Simulation summary

TiTaW2 (F-43m) by DFT-LDA => electronic density of states near the Fermi level (within about 0.2 eV) 1.117 states/eV per atom, average Fermi velocity 5.341 10⁵ m/s
Ta2V4CN2 (C2), on the lattice of Ta2Nb4CN2 by HSE => electronic density of states near the Fermi level (within about 0.2 eV) 0.382 states/eV per atom